Calculated properties

PET-OMAD-S (machine-learned potential) predicts that Na2InAlSeS3 in P1 has a transverse wave speed cT in a polycrystalline solid of 1.683 km/s and a Debye temperature ΘD from the average sound velocity of 193.0 K. PET-OMAD-S+D3(BJ) (machine-learned potential) predicts that KGaGeSe3S in P1 has a transverse wave speed cT in a polycrystalline solid of 1.530 km/s and a Debye temperature ΘD from the average sound velocity of 171.3 K. DFT-PBEsol predicts that Al2STeSe in Cc has a transverse wave speed cT in a polycrystalline solid of 2.215 km/s and a Debye temperature ΘD from the average sound velocity of 246.6 K. DFT-PBEsol predicts that GaAl4N5 in Imm2 has a transverse wave speed cT in a polycrystalline solid of 5.475 km/s and a Debye temperature ΘD from the average sound velocity of 822.9 K. DFT-PBEsol gives CoPd5 in P-62m a transverse wave speed cT in a polycrystalline solid of 2.267 km/s and a Debye temperature ΘD from the average sound velocity of 314.9 K. DFT-r2SCAN gives Mg2NbO3 in C2/m a transverse wave speed cT in a polycrystalline solid of 4.976 km/s and a Debye temperature ΘD from the average sound velocity of 769.3 K. DFT-PBEsol predicts that La2CrCoO6 in R-3 (remark: doubtful) has a transverse wave speed cT in a polycrystalline solid of 3.430 km/s and a Debye temperature ΘD from the average sound velocity of 512.6 K. HSEsol gives Co2P2SeS in P21 a transverse wave speed cT in a polycrystalline solid of 4.867 km/s and a Debye temperature ΘD from the average sound velocity of 672.5 K. MACE-MPA-0 (machine-learned potential) predicts that TaNb4Mo in Cmmm has a transverse wave speed cT in a polycrystalline solid of 1.752 km/s and a Debye temperature ΘD from the average sound velocity of 226.9 K. DFT-PBEsol predicts that In4BiP3 in P-43m has a transverse wave speed cT in a polycrystalline solid of 2.132 km/s and a Debye temperature ΘD from the average sound velocity of 233.0 K. DFT (LDA) predicts that Zr4Si4Se3S in I4mm has a transverse wave speed cT in a polycrystalline solid of 3.671 km/s and a Debye temperature ΘD from the average sound velocity of 467.8 K. DFT-PBEsol predicts that SrGa2O4 in C2 has a transverse wave speed cT in a polycrystalline solid of 2.683 km/s and a Debye temperature ΘD from the average sound velocity of 365.9 K.